With GFN1-xTB (tight binding), we obtain for Al2PAs (#115) a lowest optical phonon at the zone centre (negative if imaginary) of 58.68 cm⁻¹.
Calculations on barium strontium titanium oxide (Ba3SrTi4O10) (#139) with MACE-MPA-0 (machine-learned potential) yield a lowest optical phonon at the zone centre (negative if imaginary) of 47.69 cm⁻¹.
With PET-OMat-S (machine-learned potential), we obtain for Co5GaAl4 (P4/mmm) a lowest optical phonon at the zone centre (negative if imaginary) of 97.46 cm⁻¹.
Calculations on zirconium palladium germanide (ZrPdGe) (#186) with PET-OMAD-S (machine-learned potential) yield a lowest optical phonon at the zone centre (negative if imaginary) of 110.4 cm⁻¹.